Computed values

With DD-RSH-CAM, we obtain for a silicon vacancy defect in Al2Ru3Si3 (P-1, No. 2) (Wyck. 2i, x/a = 0.27, y/b = 0.03, z/c = 0.52) a (−3/−4) thermodynamic transition level above the valence band edge of 0.03 eV and a (−3/−4) thermodynamic transition level below the conduction band edge of 0.39 eV.
With HSE06 hybrid DFT, we obtain for the (211) facet of manganese tetrafluoride (MnF4) (I41/a, No. 88) (F-terminated, with F and 3 F beneath, from the bulk band edges) an ionisation energy of 11.52 eV.
Calculations on oxygen in an interstitial position neighboring a magnesium-for-silicon substitution in β-silicon nitride with HSE06 hybrid DFT (remark: Mg_Si–O_i(0) can rearrange into a lower defect; Mg_Si–O_i can rearrange into a lower defect; another spin is within 0.1 eV) yield a total magnetic moment in charge state 0 of 0 Bohr magnetons.
With r2SCAN with HSE06 band edges, we obtain for a nitrogen-for-oxygen substitution in Pt3Ca2O8 (R-3m, No. 166) (6c site (0, 0, 0.1), in equilibrium with the host's decomposition products) (remark: further charges may be stable) an energy of defect formation with the Fermi level at the gap centre of 2.65 eV.
Calculations on Cl on O's site next to Ge on Zr's site in monoclinic ZrO2 (P21/c) with HSE06 hybrid DFT yield an Eb for Cl_O^+1 + Ge_Zr^0 → (Cl_O-Ge_Zr)^+1 (energy cost of separating the pair) of 1.30 eV and an Eb for Cl_O^+1 + Ge_Zr^-2 → (Cl_O-Ge_Zr)^-1 (energy cost of separating the pair) of 1.06 eV.
With r2SCAN meta-GGA, we obtain for the (100) facet of SnAu3P7 (P21/m, No. 11) (Au2Sn-terminated, with 2 P beneath, from the bulk band edges) an ionisation energy of 4.85 eV.
Calculations on the (010) surface of BeB2C2 (Pmmn) (ending in Be over B4C4, from the bulk band edges) with HSE06 hybrid DFT yield an ionisation energy of 4.25 eV.
With HSE06 hybrid DFT, we obtain for the (110) facet of vanadium antimonate (VSbO4) (I41md, No. 109) (terminated by 2 O, with VSb beneath, from the bulk band edges) an E_vac − E_CBM of 5.73 eV.
Calculations on Gd on Cu's site in Cu2HfTe3 (C2/m) (site 4i at 0.29 0 0.58) with HSE06 hybrid DFT (remark: 4f levels left out) yield a (+2/+1) thermodynamic transition level above the valence band edge of 0.32 eV, a (+2/+1) thermodynamic transition level below the conduction band edge of 0.23 eV, a (+1/0) thermodynamic transition level above the valence band edge of 0.49 eV and a (+1/0) thermodynamic transition level below the conduction band edge of 0.06 eV.
With r2SCAN with HSE06 band edges, we obtain for a lanthanum-for-mercury substitution in HgMg2S3 (Fdd2, No. 43) (at the chemical potential limit most favorable to the defect) an energy of defect formation with the Fermi level at the gap centre of 1.09 eV.
With r2SCAN with HSE06 band edges, we obtain for a bismuth antisite on the gallium site in GaBiTeO6 (P312, No. 149) (at the chemical potential limit most favorable to the defect) (remark: further charges may be stable) an energy of defect formation with the Fermi level at the gap centre of 1.97 eV.
With r2SCAN meta-GGA, we obtain for the (100) facet of Cu2Er2O5 (Pna21, No. 33) (terminated by half a layer of O, with Cu, Er, half a layer of O, O, 2 O, Er, Cu, Cu, Er, 2 O, O, 2 O, Er, Cu, Cu, Er, 2 O, O, 2 O, Er, Cu, Cu, Er, 2 O and O beneath, from the bulk band edges) (remark: 4f levels left out) an ionisation energy of 5.77 eV.
Calculations on a disordered solid solution of HgS1−xTex (x = 0.881) (P3221, No. 154) with r2SCAN+rVV10 yield an average nearest-neighbor distance d(Hg–S) of 2.44 angstrom and an average nearest-neighbor distance d(Hg–Te) of 2.72 angstrom.
Calculations on the (110) facet of AuCa (Cmcm, No. 63) (Au-terminated, with Ca beneath) with r2SCAN meta-GGA yield a vertical relaxation of surface gold (negative towards the centre of the slab) of -0.25 angstrom.
Calculations on the (100) facet of Ni2MnMg3 (Fd-3m, No. 227) (terminated by half a layer of Mn, with 2 Ni beneath) with r2SCAN meta-GGA yield a specific surface energy of 1.41 J/m².
With HSE06 hybrid DFT, we obtain for Li on Al's site next to Sc on Al's site in wurtzite AlN (P63mc) a (+1/0) thermodynamic transition level above the valence band edge of 0.44 eV, a (+1/0) thermodynamic transition level below the conduction band edge of 5.16 eV, a (0/−1) thermodynamic transition level above the valence band edge of 1.12 eV, a (0/−1) thermodynamic transition level below the conduction band edge of 4.48 eV, a (−1/−2) thermodynamic transition level above the valence band edge of 1.76 eV and a (−1/−2) thermodynamic transition level below the conduction band edge of 3.84 eV.
With r2SCAN with HSE06 band edges, we obtain for Ga on N's site in La2GaN3 (C2/c) (site 4e at 0 0.99 0.25) (remark: further charges may be stable) a ZPL (h⁺ capture at q = +1) of 1.43 eV, a lattice relaxation energy for hole capture by the +1 charge state of 0.54 eV, a mean phonon energy of the q → q + 1 hole-capture transition with q = +1 of 35 meV, a HR factor S, lower limit (h⁺ capture, charge state +1) of 15.4, a classical barrier ΔEb for non-radiative hole capture in the +1 charge state of 0.37 eV and a luminescence band maximum for radiative capture of a hole by the defect with charge +1 of 0.90 eV.
Calculations on a lithium-for-zinc substitution in lanthanum zinc titanate (La2ZnTiO6) (P21/c, No. 14) with r2SCAN with HSE06 band edges yield a (+1/−1) thermodynamic transition level above the valence band edge of 0.40 eV and a (+1/−1) thermodynamic transition level below the conduction band edge of 4.29 eV.
Calculations on the (110) facet of Cd2Sr (Imma, No. 74) (Cd-terminated, with Sr beneath) with r2SCAN meta-GGA yield a scalar surface stress ½ Tr f (positive if tensile) of 0.5 N/m.
Calculations on the (001) surface of Y4C7 (P21/c) (ending in Y over 2 C) with r2SCAN meta-GGA yield a vertical relaxation of surface yttrium (negative towards the centre of the slab) of -0.19 angstrom.
Calculations on the (100) facet of Ba2SeO5 (I4mm, No. 107) (terminated by 2 O, with Ba2SeO beneath, from the bulk band edges) with HSE06 hybrid DFT yield an E_vac − E_CBM of 2.96 eV.
Calculations on the (110) surface of MgGaMoO4 (Imma) (ending in half a plane of Ga over MgMoO4, from the bulk band edges) with r2SCAN+U yield an ionisation energy of 5.43 eV.
With r2SCAN with HSE06 band edges, we obtain for a calcium vacancy defect in Zn3Ca3Te2O12 garnet (at the chemical potential limit most favorable to the defect) a defect formation energy at the valence band maximum (q = +2) of 3.29 eV, a defect formation energy at the valence band maximum (q = +1) of 3.80 eV, a defect formation energy at the valence band maximum (q = -1) of 5.35 eV and a defect formation energy at the valence band maximum (q = -2) of 7.10 eV.
With r2SCAN meta-GGA, we obtain for the (11-20) surface of MgZn4Se5 (P3m1) (ending in MgZn4Se5 over MgZn4Se5) a scalar surface stress ½ Tr f (positive if tensile) of 0.3 N/m.